First-principles data

Li₃TaNb₂Co₃Al₃ (P1) was studied in r²SCAN, where its energy per atom referenced to the Imm2-ordered phase with 100% unlike pairs equals 168.0 meV per atom.